DFT results

formula; symmetry; case; method; bulk modulus [GPa]
Ga3AsSb2; I-4m2; fixed In3AsSb2 cell; PET-OMAD-S (machine-learned potential); 20
NaLaTi2O6; P4/mmm; -; SevenNet-0 (machine-learned potential); 173
PdRu; P4/mmm; -; PET-OMat-S (machine-learned potential); 223
Ti3Nb2Ru5; P2/m; -; MACE-MPA-0 (machine-learned potential); 215